uncovered (110) face of tantalum, N atom (in NH2; bonded to 2 H, and to 3 Ta of the surface) of the adsorbed product of the step NH3 → NH2* + H* (NH3 dissociates at a bond to H), surface coverage 0.81 nm⁻² / PBEsol ΔSCF on r²SCAN+rVV10 geometries (remark: the product may have lower forms) / N 1s core-level binding energy relative to E_F (calibrated against one experimental peak): 398.65 eV
bare NiSi(010), in the setting Pnma, whose b is the shortest axis, N atom (in C8H24N4Ta; bonded to 2 C and Ta, and to Si of the surface) of reacted Ta(NMe2)5 (split into C8H24N4Ta (on Ni and Si) and C2H6N (on Ni and Si)), coverage 0.44 per nm² / PBEsol ΔSCF on r²SCAN+rVV10 geometries (remark: its lab check passed, but had no case like this; the thin slab distorts; the surface is metastable, as it has a lower form; other products may be lower) / N 1s core-level binding energy relative to E_F (calibrated against one experimental peak): 399.84 eV
hydroxylated bixbyite In2O3(111) substrate with 3.4 × 10¹⁴ bridging OH groups/cm², N atom (in C12H33HfN4; bonded to H, 2 C and Hf; donating an H bond to O) of reacted Hf(NEtMe)4 (turned into C12H33HfN4 (with H from the slab, on O)), surface coverage 0.56 nm⁻² / PBEsol ΔSCF on r²SCAN+rVV10 geometries (remark: its lab check passed, but had no case like this; other products may be lower) / N 1s core ionization energy (relative to the vacuum level of the surface with no adsorbate, calibrated using one experimental peak): 404.12 eV
bare (0001) face of beta-Si3N4, N atom (in C6H14NSi; bonded to 2 C and Si) of reacted SiH3(NiPr2) (split into C6H14NSi (on N and Si), H (on Si) and 2 × H (on N)), surface coverage 0.67 nm⁻² / r²SCAN ΔSCF on r²SCAN+rVV10 geometries (remark: its lab check passed, but had no case like this; the surface is metastable, as it has a lower form; other products may be lower) / N 1s core ionization energy (relative to the vacuum level of the surface with no adsorbate, calibrated using one experimental peak): 403.42 eV / N 1s relative binding energy (substrate line set to zero): 0.78 eV / N 1s initial-state shift vs. the substrate line: 0.39 eV / final-state (screening) contribution to the N 1s binding energy shift from the substrate line: 0.39 eV
Ru(0001), with a full layer of H in fcc hollows, N atom (in C8H22N2Si; bonded to H, C and Si) of reacted SiH2(NHtBu)2 (turned into C8H23N2Si (with H from the slab, on Ru)), coverage 0.63 per nm² / RPBE ΔSCF on r²SCAN+rVV10 geometries (remark: its lab check passed, but had no case like this; other products may be lower) / N 1s core-level binding energy relative to E_F (calibrated against one experimental peak): 398.50 eV
SiO2(101) (α-cristobalite, OSiMe3: 2.4 nm⁻², OH: 2.4 nm⁻²), N atom (in a molecule with no bond to the surface; bonded to 2 H and N; accepting an H bond from O) of intact adsorbed N2H4, surface coverage 0.61 nm⁻² / r²SCAN ΔSCF on r²SCAN+rVV10 geometries (remark: its lab check passed, but had no case like this; one of several forms of this termination) / N 1s core ionization energy (relative to the vacuum level of the surface with no adsorbate, calibrated using one experimental peak): 405.00 eV
metal-insulator-metal stack (amorphous HfO2, TaN(001) electrodes, O excess of 4.8 atoms/nm²), N atom (bonded to 1 Al at 1.93 Å and 4 Ta at 2.16 to 2.37 Å; bonded to the added Al; 0.3 Å into the electrode from the electrode's outer plane) at Al on Ta's site (in the electrode's outer plane) in a stack / LAK ΔSCF on r²SCAN geometries (remark: atoms' shifts narrowly missed their lab check; one small model of the interface; the stack has a lower, rebuilt form) / N 1s BE (vs. E_F, calibrated to one measured line): 397.02 eV / N 1s core-level shift (CLS) referenced to the mean binding energy within the electrode in the absence of the defect: -0.95 eV
Ge(100)-(2×1), with one OH and one H on each dimer, and every OH on the same side of the row, N atom (in C8H25HfN4; bonded to 2 C and Hf, and to Ge of the surface) of reacted Hf(NMe2)4 (turned into C8H26HfN4O (with H2O from the slab, on Ge and O)), coverage 0.78 per nm² / PBEsol ΔSCF on r²SCAN+rVV10 geometries (remark: its lab check passed, but had no case like this; other products may be lower) / N 1s core ionization energy (relative to the vacuum level of the surface with no adsorbate, calibrated using one experimental peak): 403.38 eV
pristine monoclinic HfO2(-111), N atom (bonded to 3 C, and to Hf of the surface) of intact adsorbed NMe3, surface coverage 0.76 nm⁻² / PBEsol ΔSCF on r²SCAN+rVV10 geometries (remark: its lab check passed, but had no case like this) / N 1s core ionization energy (relative to the vacuum level of the surface with no adsorbate, calibrated using one experimental peak): 405.64 eV
hydroxylated (0001) slab of wurtzite ZnO (bridging OH: 5.6 nm⁻²), N atom (in C4H12GaN2; bonded to 2 C and Ga) of the adsorbed product of the step O-H* + Ga(NMe2)3 → O-Ga(NMe2)2* + HNMe2, surface coverage 0.92 nm⁻² / HSE06 ΔSCF on r²SCAN+rVV10 geometries (remark: its lab check passed, but had no case like this; the slab has an unscreened polarization field; the slab's own field lowers the top's lines by roughly 0.2 eV against the substrate's; the product may have lower forms) / N 1s core ionization energy (relative to the vacuum level of the surface with no adsorbate, calibrated using one experimental peak): 400.73 eV
θ-TaN(0001), with a full layer of NH in the places of the next N, surface N atom (bonded to 3 Ta, and to Si of the adsorbate; 0.1 Å above the adsorbate-free surface's top heavy atom) beside the adsorbed product of the step N-H* + SiMe3(NMe2) → N-SiMe3* + HNMe2, surface coverage 1.12 nm⁻² / r²SCAN ΔSCF on r²SCAN+rVV10 geometries (remark: its lab check passed, but had no case like this; an idealized termination; the program warned about the relaxation's electronic state; the slab is probably too thin, so it may be 0.4 eV off; the product may have lower forms) / N 1s core-level binding energy relative to E_F (calibrated against one experimental peak): 396.03 eV / N 1s relative binding energy (substrate line set to zero): -1.87 eV / N 1s initial-state shift vs. the substrate line: -1.94 eV / final-state (screening) contribution to the N 1s binding energy shift from the substrate line: 0.07 eV
OH-terminated m-ZrO2(001) (7.5 bridging OH nm⁻²), N atom (in C6H16HfN2; bonded to 2 C and Hf) of the adsorbed product of the step O-H* + O-Hf(NEtMe)3* → (O)2Hf(NEtMe)2* + HNEtMe (earlier: Hf(NEtMe)4 binds at O-H and loses NEtMe as HNEtMe), surface coverage 0.93 nm⁻² / PBEsol ΔSCF on r²SCAN+rVV10 geometries (remark: its lab check passed, but had no case like this; the product may have lower forms) / N 1s core ionization energy (relative to the vacuum level of the surface with no adsorbate, calibrated using one experimental peak): 402.73 eV
bare amorphous InGaZnO4 substrate, N atom (in C2H6N; bonded to 2 C, and to Ga and In of the surface) of the adsorbed product of the step Hf(NMe2)3* → Hf(NMe2)2* + NMe2* (earlier: Hf(NMe2)4 dissociates at its bond to NMe2), surface coverage 0.86 nm⁻² / PBEsol ΔSCF on r²SCAN+rVV10 geometries (remark: its lab check passed, but had no case like this; one small patch, and a learned potential made the glass; the product may have lower forms) / N 1s core ionization energy (relative to the vacuum level of the surface with no adsorbate, calibrated using one experimental peak): 405.03 eV
non-crystalline Si2N2O with 1.7 NH2, 3.4 OH and 3.4 NH terminations per nm², surface N atom (bonded to 2 Si, and to O of the adsorbate; 2.8 Å below the adsorbate-free surface's top heavy atom) beside adsorbed atomic O, surface coverage 0.85 nm⁻² / HSE06 ΔSCF on r²SCAN+rVV10 geometries (remark: its lab check passed, but had no case like this; one small patch, and a learned potential made the glass; the surface is metastable, as it has a lower form; a bond of the surface opens) / N 1s core ionization energy (relative to the vacuum level of the surface with no adsorbate, calibrated using one experimental peak): 403.77 eV / N 1s relative binding energy (substrate line set to zero): 1.51 eV
bare hexagonal La2O3(0001), N atom (bonded to 2 C and Hf, and to La of the surface; one of 3 alike) of intact adsorbed Hf(NMe2)4, coverage 0.83 per nm² / r²SCAN ΔSCF on r²SCAN+rVV10 geometries (remark: its lab check passed, but had no case like this; a little less sure, as it converged slowly) / N 1s core ionization energy (relative to the vacuum level of the surface with no adsorbate, calibrated using one experimental peak): 402.41 eV
bare α-Al2O3(0001), N atom (bonded to C and Ta) of intact adsorbed Ta(NtBu)(NEt2)3, coverage 0.73 per nm² / HSE06 ΔSCF on r²SCAN+rVV10 geometries (remark: its lab check passed, but had no case like this; partly dissociated, with a bond stretched by over 18%) / N 1s core ionization energy (relative to the vacuum level of the surface with no adsorbate, calibrated using one experimental peak): 402.32 eV
AlN(10-10), with one NH2 on each top Al and one H on each top N, surface N atom (bonded to 2 H and Al, and to Zr of the adsorbate; donating an H bond to N; 0.1 Å above the adsorbate-free surface's top heavy atom) beside the adsorbed product of the step N-H* + ZrCp(NMe2)3 → N-Zr(C5H5)(NMe2)2* + HNMe2, coverage 1.08 per nm² / PBEsol ΔSCF on r²SCAN+rVV10 geometries (remark: its lab check passed, but had no case like this; the product may have lower forms) / N 1s core ionization energy (relative to the vacuum level of the surface with no adsorbate, calibrated using one experimental peak): 402.03 eV / N 1s relative binding energy (substrate line set to zero): 1.09 eV
surface-hydroxylated anatase TiO2(001) (4.7 OH_t/nm²), N atom (in H3N2; bonded to H and N, and to Ti of the surface; accepting an H bond from O) of the adsorbed product of the step OH* + N2H4 → NHNH2* + H2O, surface coverage 0.78 nm⁻² / PBEsol ΔSCF on r²SCAN+rVV10 geometries (remark: the real surface's full reconstruction is left out; the product may have lower forms) / N 1s core ionization energy (relative to the vacuum level of the surface with no adsorbate, calibrated using one experimental peak): 404.81 eV
uncovered (111) face of rhodium, N atom (in C4H10NSi; bonded to 2 C and Si) of reacted SiH3(NEt2) (split into C4H10NSi (on Rh) and 3 × H (on Rh)), surface coverage 1.01 nm⁻² / RPBE ΔSCF on r²SCAN+rVV10 geometries (remark: its lab check passed, but had no case like this; other products may be lower) / N 1s core-level binding energy relative to E_F (calibrated against one experimental peak): 398.11 eV
bilayer of a-Al2O3 on top of a-InGaZnO4, added N atom (bonded to 1 O at 1.48 Å, 1 Ga at 1.85 Å, 1 Al at 1.89 Å and 1 In at 2.24 Å; 0.4 Å into the amorphous InGaZnO4 from the interface) at an O vacancy with 2 N in place of 2 O beside it (charge +2; 0.8 Å into the amorphous InGaZnO4 from the interface) in a stack / PBEsol ΔSCF on HSE06 geometries (remark: atoms' shifts narrowly missed their lab check; one small model of the interface; includes a wider rearrangement of the stack) / N 1s core-level binding energy referenced to the a-InGaZnO4 VBM (calibrated against one experimental line): 397.22 eV
(111) face of TiN with NH filling all positions of the missing next nitrogen layer, surface N atom (bonded to 3 Ti, and to Zr of the adsorbate; level with the adsorbate-free surface's top heavy atom) beside the adsorbed product of the step N-H* + Zr(NMe2)4 → N-Zr(NMe2)3* + HNMe2, surface coverage 1.08 nm⁻² / RPBE ΔSCF on r²SCAN+rVV10 geometries (remark: its lab check passed, but had no case like this; an idealized termination; the product may have lower forms) / N 1s core-level binding energy relative to E_F (calibrated against one experimental peak): 395.89 eV / N 1s relative binding energy (substrate line set to zero): -1.33 eV
uncovered (0001) face of cobalt, N atom (bonded to 3 Co of the surface) of adsorbed atomic N, surface coverage 1.19 nm⁻² / RPBE ΔSCF on r²SCAN+rVV10 geometries / N 1s core-level binding energy relative to E_F (calibrated against one experimental peak): 396.51 eV
clean GaN(10-10) slab, surface N atom (bonded to 3 Ga, and to W of the adsorbate; 0.1 Å above the adsorbate-free surface's top heavy atom) beside intact adsorbed WF6, surface coverage 1.01 nm⁻² / r²SCAN ΔSCF on r²SCAN+rVV10 geometries (remark: its lab check passed, but had no case like this; partly dissociated, with a bond stretched by over 18%) / N 1s core ionization energy (relative to the vacuum level of the surface with no adsorbate, calibrated using one experimental peak): 402.64 eV / N 1s relative binding energy (substrate line set to zero): 0.85 eV / N 1s initial-state shift vs. the substrate line: 0.64 eV / final-state (screening) contribution to the N 1s binding energy shift from the substrate line: 0.21 eV
bilayer of a-HfO2 on top of a-In3GaZn2O8, added N atom (bonded to 1 H at 1.01 Å, 1 Ga at 1.87 Å, 1 Zn at 1.91 Å and 1 Hf at 2.17 Å; 0.6 Å into the amorphous In3GaZn2O8 from the interface) at N on O's site with added H (charge 0; 0.9 Å into the amorphous In3GaZn2O8 from the interface) in a stack / r²SCAN ΔSCF on HSE06 geometries (remark: atoms' shifts narrowly missed their lab check; one small model of the interface) / N 1s core-level binding energy referenced to the a-In3GaZn2O8 VBM (calibrated against one experimental line): 395.42 eV
uncovered (111) face of iridium, N atom (in C2H6N; bonded to 2 C, and to Ir of the surface) of the adsorbed product of the step Ta(NMe2)5 → Ta(NMe2)4* + NMe2*, surface coverage 0.98 nm⁻² / r²SCAN ΔSCF on r²SCAN+rVV10 geometries (remark: its lab check passed, but had no case like this; the product may have lower forms) / N 1s core-level binding energy relative to E_F (calibrated against one experimental peak): 397.48 eV
clean GaAs(110) slab, N atom (bonded to 2 C and Si, and to Ga of the surface) of intact adsorbed SiH(NMe2)3, surface coverage 0.74 nm⁻² / HSE06 ΔSCF on r²SCAN+rVV10 geometries (remark: its lab check passed, but had no case like this) / N 1s core ionization energy (relative to the vacuum level of the surface with no adsorbate, calibrated using one experimental peak): 404.42 eV
bilayer of a-HfO2 on top of a-InGa3Zn2O8, added N atom (bonded to 2 Ga at 1.90 to 1.99 Å, 1 Zn at 1.95 Å and 1 Hf at 2.39 Å; 0.7 Å into the amorphous InGa3Zn2O8 from the interface) at an O vacancy with 2 N in place of 2 O beside it (charge 0; 0.2 Å into the amorphous InGa3Zn2O8 from the interface) in a stack / PBEsol ΔSCF on HSE06 geometries (remark: atoms' shifts narrowly missed their lab check; one small model of the interface; includes a wider rearrangement of the stack; atoms move off their sites) / N 1s core-level binding energy referenced to the a-InGa3Zn2O8 VBM (calibrated against one experimental line): 395.45 eV
uncovered (111) face of palladium, N atom (bonded to 2 C, and to Pd of the surface) of intact adsorbed pyridine, surface coverage 0.95 nm⁻² / r²SCAN ΔSCF on r²SCAN+rVV10 geometries (remark: its lab check passed, but had no case like this) / N 1s core-level binding energy relative to E_F (calibrated against one experimental peak): 397.87 eV
clean MgO(100) slab, N atom (in a molecule with no bond to the surface; bonded to H and 2 Si) of intact adsorbed SiMe3(NHSiMe3), surface coverage 0.71 nm⁻² / r²SCAN ΔSCF on r²SCAN+rVV10 geometries (remark: its lab check passed, but had no case like this) / N 1s core ionization energy (relative to the vacuum level of the surface with no adsorbate, calibrated using one experimental peak): 402.70 eV
clean Si0.5Ge0.5(100)-p(2×2) with buckled dimers, N atom (in FN; bonded to F, and to Si and Ge of the surface) of reacted NF3 (split into FN (on Ge and Si), F (on Si) and F (on Ge)), surface coverage 0.82 nm⁻² / r²SCAN ΔSCF on r²SCAN+rVV10 geometries (remark: one random arrangement of the alloy; other products may be lower; less sure, as electrons probably drifted into a level that the hole pulls down) / N 1s core ionization energy (relative to the vacuum level of the surface with no adsorbate, calibrated using one experimental peak): 403.74 eV